Calculated properties

At the r²SCAN level, LaIrGa2 in P21/m, No. 11 shows a DOS at the Fermi level (SOC included) of 0.53 per eV per atom. According to r²SCAN, Pd7Bi3 in C2/m has a DOS at the Fermi level (SOC included) of 0.52 per eV per atom. At the r²SCAN level, Ir5Zn in P4/mmm, No. 123 shows a DOS at the Fermi level (SOC included) of 0.92 per eV per atom and a cohesive energy per atom with spin-orbit coupling (SOC) of 5.62 eV per atom. At the r²SCAN level, HfRuB4 in Cmmm, No. 65 shows a DOS at the Fermi level (SOC included) of 0.23 per eV per atom and a cohesive energy per atom with spin-orbit coupling (SOC) of 6.76 eV per atom. According to r2SCAN+rVV10, MnAlTe4 in P2/m, No. 10 has a DOS at the Fermi level (SOC included) of 0.41 per eV per atom. At the r2SCAN+rVV10 level, HfSnBi in P4/nmm, No. 129 shows a DOS at the Fermi level (SOC included) of 0.30 per eV per atom. At the r²SCAN level, Pt6Zn5Si in Immm shows a DOS at the Fermi level (SOC included) of 0.20 per eV per atom and a cohesive energy per atom with spin-orbit coupling (SOC) of 4.17 eV per atom. At the r²SCAN level, Mg2Pd3Sb2 in R3m shows a DOS at the Fermi level (SOC included) of 0.39 per eV per atom. At the r²SCAN level, Mg2TiIr2 in Cmmm, No. 65 shows a DOS at the Fermi level (SOC included) of 0.31 per eV per atom and a cohesive energy per atom with spin-orbit coupling (SOC) of 4.80 eV per atom. According to r²SCAN, HfTaPd6 in P63/mmc has a DOS at the Fermi level (SOC included) of 0.31 per eV per atom. According to r²SCAN, SrMgSn2 in P4/mmm, No. 123 has a DOS at the Fermi level (SOC included) of 0.37 per eV per atom. At the r²SCAN level, Hf2AuIn in P4/mmm shows a DOS at the Fermi level (SOC included) of 0.68 per eV per atom. According to r2SCAN+rVV10, CsNiPaS3 in P21/m, No. 11 has a DOS at the Fermi level (SOC included) of 0.50 per eV per atom. At the r²SCAN level, Hf3Ti3CoTe2 in P-62m shows a DOS at the Fermi level (SOC included) of 0.60 per eV per atom. According to r²SCAN, Sc2HfCu3 in Cmmm, No. 65 has a DOS at the Fermi level (SOC included) of 0.77 per eV per atom and a cohesive energy per atom with spin-orbit coupling (SOC) of 4.49 eV per atom. At the r²SCAN level, RuPtGa2 in P4/mmm, No. 123 shows a DOS at the Fermi level (SOC included) of 0.25 per eV per atom. At the r2SCAN+rVV10 level, Tl4TeSe2 in Cmcm shows a DOS at the Fermi level (SOC included) of 0.11 per eV per atom. According to r²SCAN, CrPd5Au6 in Immm, No. 71 has a DOS at the Fermi level (SOC included) of 0.48 per eV per atom. At the r2SCAN+rVV10 level, Ba3Y4Te8 in C2/m, No. 12 shows a DOS at the Fermi level (SOC included) of 0.32 per eV per atom. According to r²SCAN, Sr2Ag3Sn4Ge in P-4m2, No. 115 has a DOS at the Fermi level (SOC included) of 0.36 per eV per atom. At the r²SCAN level, Zr2W3Si4 in Pnma, No. 62 shows a DOS at the Fermi level (SOC included) of 0.47 per eV per atom and a cohesive energy per atom with spin-orbit coupling (SOC) of 6.40 eV per atom. According to r²SCAN, TaNb14V in P4/mmm, No. 123 has a DOS at the Fermi level (SOC included) of 1.19 per eV per atom and a cohesive energy per atom with spin-orbit coupling (SOC) of 6.31 eV per atom. According to r²SCAN, Mn4Rh3Pt in R-3m, No. 166 has a DOS at the Fermi level (SOC included) of 0.32 per eV per atom and a cohesive energy per atom with spin-orbit coupling (SOC) of 4.74 eV per atom. At the r2SCAN+rVV10 level, Nb2PtSe2S4 in C2/m, No. 12 shows a DOS at the Fermi level (SOC included) of 0.13 per eV per atom. At the r2SCAN+rVV10 level, La5GaBi2 in Pbam shows a DOS at the Fermi level (SOC included) of 0.80 per eV per atom. According to r²SCAN, Ac2Al3Si in Pmm2, No. 25 has a DOS at the Fermi level (SOC included) of 0.39 per eV per atom. At the r2SCAN+rVV10 level, Ba3Pt2Bi7 in P2/m, No. 10 shows a DOS at the Fermi level (SOC included) of 0.44 per eV per atom. At the r2SCAN+rVV10 level, Ag3TeSe2 in C2/m, No. 12 shows a DOS at the Fermi level (SOC included) of 0.31 per eV per atom. At the r²SCAN level, Ca2Pt4AlSi3 in P-4m2, No. 115 shows a DOS at the Fermi level (SOC included) of 0.53 per eV per atom and a cohesive energy per atom with spin-orbit coupling (SOC) of 5.27 eV per atom. According to r2SCAN+rVV10, Ba3Zn2Sb2As2 in C2/m has a DOS at the Fermi level (SOC included) of 0.08 per eV per atom. According to r²SCAN, GdNpRu2 in P4/mmm, No. 123 has a DOS at the Fermi level (SOC included) of 0.82 per eV per atom. According to r²SCAN, Gd3PuB24 in P4/mmm has a DOS at the Fermi level (SOC included) of 0.21 per eV per atom.